{"compound": "beta-Ga₂O₃", "space_group": "#12", "system": "(Be(Ga)–Al(Ga)) defect complex, charge 0, spin 1/2, on the Ga site with 4 O at a mean 1.84 Å and the Ga site with 6 O at a mean 2.00 Å, about C1 symmetry, nucleus: Be with 3 O at 1.60 to 1.65 Å, part of the defect, 2.01 Å from the atom with the most spin", "method": "HSE06", "isotropic hyperfine coupling constant for ⁹Be [MHz]": 1.96, "dipolar hyperfine coupling constant T of ⁹Be (A∥ = a_iso + 2T) [MHz]": -0.98, "e²qQ/h (⁹Be) [MHz]": 1.39, "quadrupolar asymmetry parameter η_Q": 0.08, "Voronoi atomic spin population ρ [electrons]": -0.006, "net s-electron spin within the atom's projector augmented-wave sphere [electrons]": -0.001}
{"compound": "4H-SiC", "space_group": "#186", "system": "(Be(Si)–As(Si)) defect complex, 4H polytype, charge 0, spin 1/2, on the hexagonal site of Si and the quasi-cubic site of Si, about C1 symmetry, nucleus: Be with 3 C at 1.81 to 1.84 Å, part of the defect, 2.26 Å from the atom with the most spin", "method": "r2SCAN on HSE06 geometries", "isotropic hyperfine coupling constant for ⁹Be [MHz]": 3.77, "dipolar hyperfine coupling constant T of ⁹Be (A∥ = a_iso + 2T) [MHz]": -1.45, "e²qQ/h (⁹Be) [MHz]": 1.57, "Voronoi atomic spin population ρ [electrons]": 0.052}
{"compound": "wurtzite GaN", "space_group": "P63mc", "system": "Be on Ga's site next to Be on Ga's site, charge -1, spin 1/2, about Cs symmetry, nucleus: Be with 3 N at 1.70 to 1.72 Å, part of the defect, 2.71 Å from the atom with the most spin", "method": "DD-PBE0 on HSE06 geometries", "isotropic hyperfine coupling constant for ⁹Be [MHz]": 1.15, "dipolar hyperfine coupling constant T of ⁹Be (A∥ = a_iso + 2T) [MHz]": -0.59, "e²qQ/h (⁹Be) [MHz]": 2.11, "Voronoi atomic spin population ρ [electrons]": 0.011}